First-principles data

* TaRb3Br2F6 in C2/m, No. 12: r2SCAN theoretical band gap 3.57 eV
* TiAg3S4 in I-42m, No. 121: r2SCAN unscreened plasma energy of free electrons 1.61 eV, least unscreened plasma energy over polarisations 1.07 eV, lowest plasmon 15.39 eV, sunlight absorbed by an opaque piece 72 %, daylight through a 10 nm film 63 %, width of hyperbolic range 0.00 eV
* CoSeCl in P2_1/m, No. 11: r2SCAN+rVV10 electron mass within layers 0.67 m_e, electron density of states mass 1.5 m_e, effective density of conduction states at 300 K 4.8e+19 per cm³, distance to the next conduction band 0.00 eV, hole mass 3.1 m_e, hole mass within layers 3.4 m_e
* C9H9NO2S in P-1: r2SCAN+rVV10 electrons per atom (filled shells, N 2p) 3.5, band centre from the valence band top (filled shells, N 2p) -2.13 eV, electrons per atom (filled shells, S 3p) 1.6, band centre from the valence band top (filled shells, S 3p) -6.05 eV
* RbK2GdP2O8 in P-3m1, No. 164: r2SCAN density 3.89 g/cm³
* Bi2CmO4Cl in P4/mmm, No. 123: r2SCAN shifted to the HSE06 gap refractive index at 589 nm (across c) 2.32, refractive index at 589 nm (along c) 2.25
* La2Rh3Cu in R-3m: r2SCAN formation energy -0.64 eV per atom
* Bi2LaO4I in P4/mmm, No. 123: r2SCAN shifted to the HSE06 gap theoretical onset above band gap 0.46 eV, onset of direct absorption at 10 per μm 3.44 eV, direct absorption at 589 nm 0.00 per μm, efficiency of an ideal solar cell 0.5 μm thick by direct absorption 10.2 %
* AlGaTe3 in Cc, No. 9: r2SCAN+rVV10 elastic constant (C11) 61.9 GPa, elastic constant (C12) 18.5 GPa, elastic constant (C13) 13.2 GPa, elastic constant (C22) 53.0 GPa, elastic constant (C23) 12.3 GPa, elastic constant (C33) 76.0 GPa
* Rh5HfSc2B2 in P4/mbm, No. 127: r2SCAN quadrupole coupling size (Hf) 88.0 MHz, highest NQR line (Hf) 18.9 MHz, field gradient Vzz (B) -0.32 ×10²¹ V/m², field gradient's asymmetry (B) 0.33, quadrupole coupling size (B) 0.317 MHz, highest NQR line (B) 0.161 MHz
* PtLaCaGe2 in C2/m, No. 12: r2SCAN states at the Fermi level per eV per atom of its element (Ca 3d) 0.24, states at the Fermi level per eV per atom of its element (La 5d) 0.54, states at the Fermi level per eV per atom of its element (La 4f) 0.073, states at the Fermi level per eV per atom of its element (Pt 5d) 0.29, states at the Fermi level per eV per atom of its element (Ge 4s) 0.012, states at the Fermi level per eV per atom of its element (Ge 4p) 0.42
* C30H36S4 in P-1, No. 2: r2SCAN+rVV10 energy above hull 114 meV/atom, cohesive energy 4.73 eV/atom, density 1.35 g/cm³
* Sr3Zn3Al in C2/m: r2SCAN mean Bader charge (Sr) 1.25 e, mean Bader charge (Zn) -1.18 e, mean Bader charge (Al) -0.22 e
* GaInAu in P4/nmm, No. 129: r2SCAN wavelength (dip in reflectance) 670 nm, reflectance (dip in reflectance) 60 %
* GaAu2BaGe in P4/nmm, No. 129: r2SCAN bulk modulus 73 GPa
* Ga4Ru5Mn in P4/mmm, No. 123: r2SCAN largest spin moment within a sphere 3.23 μB
* ZnPtZrMg in F-43m, No. 216: r2SCAN electrons per atom (filled shells, Zr 4d) 3.6, band centre from the Fermi level (filled shells, Zr 4d) -2.22 eV, electrons per atom (filled shells, Pt 5d) 9.1, band centre from the Fermi level (filled shells, Pt 5d) -3.61 eV, electrons per atom (filled shells, Zn 3d) 10, band centre from the Fermi level (filled shells, Zn 3d) -7.47 eV
* Ni3Y2Si in R-3m, No. 166: r2SCAN bulk modulus 127 GPa
* Nb2TaScC4 in P2/m, No. 10: r2SCAN plasma frequency 5.24 eV, rms Fermi velocity 6.47 ×10⁵ m/s, resistivity times mean free path 12.1 ×10⁻¹⁶ Ω m², lowest plasma frequency 5.03 eV, highest plasma frequency 5.42 eV, resistivity times mean free path along best axis 11.3 ×10⁻¹⁶ Ω m²
* Rb2Co(SeO4)2·6H2O in P2_1/c, No. 14: r2SCAN+U electron density of states mass 0.51 m_e, effective density of conduction states at 300 K 9.2e+18 per cm³, distance to the next conduction band of its spin 0.19 eV, distance to the conduction bottom of the other spin 0.02 eV, hole density of states mass 16 m_e, effective density of valence states at 300 K 1.5e+21 per cm³
* OsAgNa2Cl8 in P2/m, No. 10: HSE06 theoretical least direct gap 0.43 eV
* La2Pd2In3 in C2/m: r2SCAN interband ε2 (3 eV) 10, interband ε2 (5 eV) 7.6
* ZnAgHf in P-6m2, No. 187: r2SCAN states at the Fermi level 0.53 per eV per atom
* Sr3Cu8Sn4 in P63mc: r2SCAN (remark: metallic, and in good metals electrons carry most of the heat) bulk over shear modulus 1.96, longitudinal sound speed 4.03 km/s, transverse sound speed 2.22 km/s, mean sound speed 2.48 km/s, Debye temperature 274 K, minimum lattice thermal conductivity 0.65 W/(m K)